DFT results

Formula & System & Method & Remark & Result \\
\hline
a-Si3N4 with 4.3 NH2/nm² and 4.3 NH/nm² & reaction N-H* + HfCpCl3 → N-Hf(C5H5)Cl2* + HCl (HfCpCl3 = trichloro(cyclopentadienyl)hafnium) at a full inhibitor layer of acetic acid (bound by AcOH + NH2* → C2H3O2* + NH3; 4.3 per nm²), 1.16 nm² cell, gas at 10 Pa & transition-state theory on rev-vdW-DF2//r2SCAN+rVV10 & not checked against measurements; its edge-sharing tetrahedra may be unusually reactive; one patch of a glass that a learned potential made; the slab has a lower form; with estimated vibrations & lg(k/s⁻¹) for the reaction starting from the adsorbed state, 250 °C -3.3 \\
bare TiN(100) & reaction [C4H9O3P]H* + Mo(NtBu)2(NMe2)2 → [C4H9O3P]Mo(NtBu)2(NMe2)* + HNMe2 (Mo(NtBu)2(NMe2)2 = bis(tert-butylimido)bis(dimethylamido)molybdenum) at a full inhibitor layer of butylphosphonic acid (bound by BuPO3H2 → PC4H10O3* + ½ H2; 5.6 per nm²), 1.78 nm² cell, gas at 10 Pa & transition-state theory on rev-vdW-DF2//r2SCAN+rVV10 & not checked against measurements; from a constrained structure, not a true saddle; its electronic state is in doubt; with estimated vibrations & lg(k/s⁻¹) for the reaction starting from the adsorbed state, 250 °C -82.5 \\
OH-terminated amorphous Al2O3 (7.2 OH nm⁻²) & reaction O-[C3H7Cl2Si]* + MoCl5 → O-MoCl4* + [C3H7Cl2Si]Cl at a full inhibitor layer of trichloro(propyl)silane (bound by Si(nPr)Cl3 + H* → SiC3H7Cl2* + HCl; 2.7 per nm²), 1.11 nm² cell, gas at 10 Pa & transition-state theory on HSE06-D3(BJ)//r2SCAN+rVV10 & not checked against measurements; one patch of a glass that a learned potential made; the slab has a lower form; with estimated vibrations & lg(k/s⁻¹) for the reaction starting from the adsorbed state, 400 °C -1.4 \\
OH-terminated amorphous SiO2 (4.1 OH nm⁻²) & reaction O-H* + AlMe2(OiPr) → O-AlMe(OiPr)* + CH4 (AlMe2(OiPr) = isopropoxodimethylaluminium) at a full inhibitor layer of bis(dimethylamino)dimethylsilane (bound by SiMe2(NMe2)2 + H* → SiC4H12N* + C2H7N; 2.1 per nm²), 1.45 nm² cell, gas at 10 Pa & transition-state theory on optB88-vdW//r2SCAN+rVV10 & not checked against measurements; one patch of a glass that a learned potential made; the slab has a lower form; with estimated vibrations & lg(k/s⁻¹) for the reaction starting from the adsorbed state, 250 °C 2.3 \\
bare Ru(0001) & reaction [CH3O3S]* + Hf(NMe2)4 → NMe2* + [CH3O3S]Hf(NMe2)3* (Hf(NMe2)4 = tetrakis(dimethylamido)hafnium) at a full inhibitor layer of methanesulfonic acid (bound by MeSO3H → CH3SO3* + ½ H2; 5.7 per nm²), 1.57 nm² cell, gas at 10 Pa & transition-state theory on optB88-vdW//r2SCAN+rVV10 & not checked against measurements; a surface atom is drawn up, over an unknown barrier; from a constrained structure, not a true saddle; includes a rearrangement of the surface; with estimated vibrations & lg(k/s⁻¹) for the reaction starting from the adsorbed state, 250 °C -35.3 \\
bare Cu(111) & reaction Hf(NMe2)4 → C8H23HfN4* + H* (by C-H scission; Hf(NMe2)4 = tetrakis(dimethylamido)hafnium) at a full inhibitor layer of butylphosphonic acid (bound by BuPO3H2 → PC4H10O3* + ½ H2; 5.4 per nm²), 1.48 nm² cell, gas at 10 Pa & transition-state theory on rev-vdW-DF2//r2SCAN+rVV10 & not checked against measurements; a surface atom is drawn up, over an unknown barrier; from a constrained structure, not a true saddle; with estimated vibrations & lg(k/s⁻¹) for the reaction starting from the adsorbed state, 250 °C -24.6 \\
OH-terminated amorphous Ta2O5 (4.7 OH nm⁻²) & reaction [C4H12NSi]* + Ru(tmm)(CO)3 → [C4H12NSi]Ru(tmm)(CO)2* + CO (Ru(tmm)(CO)3 = tricarbonyl(trimethylenemethane)ruthenium) at a full inhibitor layer of bis(dimethylamino)dimethylsilane (bound by SiMe2(NMe2)2 + H* → SiC4H12N* + C2H7N; 3.1 per nm²), less one molecule per cell,, 1.27 nm² cell, gas at 10 Pa & transition-state theory on HSE06-D3(BJ)//r2SCAN+rVV10 & not checked against measurements; an unconfirmed saddle; one patch of a glass that a learned potential made; the slab has a lower form; with estimated vibrations & lg(k/s⁻¹) for the reaction starting from the adsorbed state, 250 °C -6.4 \\
bare W(110) & reaction [C4H12NSi]* + Mo(NMe2)4 → NMe2* + [C4H12NSi]Mo(NMe2)3* (Mo(NMe2)4 = tetrakis(dimethylamido)molybdenum) at a full inhibitor layer of bis(dimethylamino)dimethylsilane (bound by SiMe2(NMe2)2 → SiC4H12N* + C2H6N*; 1.3 per nm²), 1.48 nm² cell, gas at 10 Pa & transition-state theory on rev-vdW-DF2//r2SCAN+rVV10 & not checked against measurements; from a constrained structure, not a true saddle; with estimated vibrations & lg(k/s⁻¹) for the reaction starting from the adsorbed state, 250 °C -28.1 \\
OH-terminated a-MoO3 (4.1 OH/nm²) as a model for molybdenum native oxide & reaction Ru(C6H6)(chd) → C12H13Ru* + H* (by C-H scission; Ru(C6H6)(chd) = (benzene)(1,3-cyclohexadiene)ruthenium), 1.46 nm² cell, gas at 10 Pa & transition-state theory on rev-vdW-DF2//r2SCAN+rVV10 & this method missed its lab check on sticking probabilities; a lower path may exist; an upper limit; its electronic state is in doubt; one patch of a glass that a learned potential made; with estimated vibrations & lg(k/s⁻¹) for the reaction starting from the adsorbed state, 250 °C -0.1 \\
amorphous HfO2 with 6.7 OH per nm² & reaction HfCl4 → HfCl3* + Cl* at a full inhibitor layer of butylamine (bound by BuNH2 + OH* → C4H10N* + H2O; 4.2 per nm²), less one molecule per cell,, 1.19 nm² cell, gas at 10 Pa & transition-state theory on optB88-vdW//r2SCAN+rVV10 & not checked against measurements; an unconfirmed saddle; one patch of a glass that a learned potential made; with estimated vibrations & lg(k/s⁻¹) for the reaction starting from the adsorbed state, 250 °C 8.5 \\
hydroxylated monoclinic ZrO2(-111), with 4.5 bridging OH per nm², carrying the product of O-H* + RuCp2 → O-Ru(C5H5)* + CpH & reaction Ru(C5H5)* + H2 → RuH* + CpH, 1.33 nm² cell, gas at 10 Pa & transition-state theory on ωB97M-V//r2SCAN+rVV10 & not checked against measurements; a lower path may exist; the precursor's own reaction is doubtful; with estimated vibrations & lg(k/s⁻¹) for the reaction starting from the adsorbed state, 250 °C -11.9 \\
OH-terminated amorphous TiO2 (4.1 OH nm⁻²) & reaction O-H* + MoCl5 → O-MoCl4* + HCl at a full inhibitor layer of butylphosphonic acid (bound by BuPO3H2 + OH* → PC4H10O3* + H2O; 3.4 per nm²), less one molecule per cell,, 1.46 nm² cell, gas at 10 Pa & transition-state theory on optB88-vdW//r2SCAN+rVV10 & not checked against measurements; from a constrained structure, not a true saddle; one patch of a glass that a learned potential made; the reference layer relaxed to a lower form; with estimated vibrations & lg(k/s⁻¹) for the reaction starting from the adsorbed state, 400 °C -1.1 \\